Compound  Space group  Theory  Remark  ΔE_f [eV per atom]
rhombohedral Ti3WC2N2  R-3m  BLYP  doubtful: it includes the strain energy of another functional's geometry  -1.21